DFT results

PET-OMat-S (machine-learned potential) predicts that tetragonal ordered LaP$_{0.5}$As$_{0.5}$ [No. 123] has a lowest optical phonon frequency at Γ (imaginary shown as negative) of 79.31 cm⁻¹.

r²SCAN+rVV10 predicts that substitutional Cd on the Al site in cubic Ni$_7$Al [No. 225] (1 in every 4 substituted) has a substitution energy of 2.4 eV.

LDA predicts that a trigonal ordered Sr$_{0.5}$Ca$_{0.5}$AuZn(11$\bar{2}$0) slab [No. 164] (11.3 Å thick) (remark: doubtful: it includes the strain energy of another functional's geometry) has a surface formation energy of 1.2 J/m2.

HSE06+D3(BJ) gives orthorhombic silicon diarsenide a calculated largest energy gap near the Fermi level of 1.144 eV and a calculated occupied-unoccupied gap of 1.144 eV.

r2SCAN predicts that the (001) surface of YNi4Sn6 [I-42m] (13.9 Å film) has an electronic DOS in a window of about ±0.2 eV centered on the Fermi energy of 0.492 states/eV per atom.

HISS gives orthorhombic CaCuO$_2$ [No. 63] (remark: doubtful: the k-points may have missed a band edge, or a crossing of bands) an electronic DOS in a window of about ±0.4 eV centered on the Fermi energy of 0.107 states/eV per atom.

r2SCAN predicts that the (110) surface of cubic BAs [F-43m] (16.9 Å film) has an EA of 4.7 eV.

PBEsol+D3 predicts that monoclinic ordered CaZn$_{0.5}$Cd$_{0.5}$P [No. 10] (remark: doubtful: it includes the strain energy of another functional's geometry) has a formation energy per atom of -0.7 eV/atom.

N12-SX gives monoclinic K$_4$TlInCl$_6$ [No. 12] (remark: doubtful) an electron band mass of 1.09 m0.

PBEsol gives beta-manganese pyrovanadate a formation energy per atom of -2.1 eV/atom.

HSEsol gives orthorhombic Ti$_2$VMo$_5$N$_4$ [No. 25] an electronic DOS in a window of about ±0.4 eV centered on the Fermi energy of 0.395 states/eV per atom.

HSEsol+SOC predicts that half-Heusler ZrNiGe [F-43m] has a calculated VBM–CBM gap of 0.8 eV.